DFT (PBEsol) predicts that Mo₆SnPb in P4/mmm has a lowest Γ-point phonon frequency excluding acoustic modes (imaginary reported as negative) of -73.89 cm^-1. PET-OMat-S (machine-learned potential) gives Ir₈Pt in I4/mmm a lowest Γ-point phonon frequency excluding acoustic modes (imaginary reported as negative) of 108.5 cm^-1. DFT (PBEsol) gives WPt₆Ga in P4/mmm a lowest Γ-point phonon frequency excluding acoustic modes (imaginary reported as negative) of 75.68 cm^-1. DFT (r2SCAN) predicts that Y₆In₂N in Fm-3m has a lowest Γ-point phonon frequency excluding acoustic modes (imaginary reported as negative) of 57.22 cm^-1. DFT (r2SCAN) predicts that Cs₂NpI₆ in Fm-3m (remark: doubtful) has a lowest Γ-point phonon frequency excluding acoustic modes (imaginary reported as negative) of -147.2 cm^-1. DFT (PBEsol) predicts that VWMn₄ in P-3m1 has a lowest Γ-point phonon frequency excluding acoustic modes (imaginary reported as negative) of 104.6 cm^-1. MACE-MPA-0 (machine-learned potential) predicts that In₂Al₄N₅Sb in P3m1 has a lowest Γ-point phonon frequency excluding acoustic modes (imaginary reported as negative) of 25.98 cm^-1. MACE-MPA-0+D3(BJ) (machine-learned potential) predicts that Pb₃Mg₂S₄Se in R3m has a lowest Γ-point phonon frequency excluding acoustic modes (imaginary reported as negative) of 37.14 cm^-1. HSE12 predicts that CdSbS₂Cl in C2/m has a lowest Γ-point phonon frequency excluding acoustic modes (imaginary reported as negative) of 39.54 cm^-1. MACE-MPA-0+D3(BJ) (machine-learned potential) predicts that CS₂ in Pnma (under 1.5 GPa) (remark: doubtful: it relaxed to a cell whose proportions differ from the given one's by over 8%) has a lowest Γ-point phonon frequency excluding acoustic modes (imaginary reported as negative) of 47.73 cm^-1. PET-MAD-S 1.6+D3(BJ) (machine-learned potential) predicts that oxammite (C₂H₁₀N₂O₅) (under 8 GPa) has a lowest Γ-point phonon frequency excluding acoustic modes (imaginary reported as negative) of 69.42 cm^-1. PET-MAD-S 1.6 (machine-learned potential) predicts that CdHg₂ZnTe₄ in R3m has a lowest Γ-point phonon frequency excluding acoustic modes (imaginary reported as negative) of 17.22 cm^-1. PET-OMat-S (machine-learned potential) gives Ru7Al2 in P-3m1 a lowest Γ-point phonon frequency excluding acoustic modes (imaginary reported as negative) of 88.24 cm^-1. GFN1-xTB (tight binding) gives BAl₃As₂P₂ in Pm a lowest Γ-point phonon frequency excluding acoustic modes (imaginary reported as negative) of 45.27 cm^-1. rev-vdW-DF2 gives AuNCO in Pm a lowest Γ-point phonon frequency excluding acoustic modes (imaginary reported as negative) of 23.76 cm^-1, a strong-absorption edge at α = 10 × 10⁴ cm⁻¹ of 1.771 eV, a reflectivity at 589 nm of 27.34 %, a real part of the complex refractive index at 589 nm of 3.029, an extinction coefficient at 589 nm of 0.664 and a real part of the complex refractive index at 193 nm of 1.190. DFT (PBEsol) predicts that MgPbSnTe₃ in P3m1 has a lowest Γ-point phonon frequency excluding acoustic modes (imaginary reported as negative) of 51.62 cm^-1.